First-principles data

compound; symmetry; system; method; formation enthalpy [eV]
MoWCo4; F-43m, cubic; neutral molybdenum antisite on the cobalt site (Mo_Co), 24 atoms per supercell, pure elements as reference; SevenNet-0 (machine-learned potential); 0.0